Simulation summary

Formula  Space group  Functional  G-modulus [GPa]  Young's modulus E [GPa]  Poisson's ratio (μ)  Density [g/cm^3]  Bulk modulus under hydrostatic loading [GPa]  Universal anisotropy index A^U
MoNiTi2  P4/mmm  DFT (r2SCAN)  45.9  126  0.38  7.13  171  0.79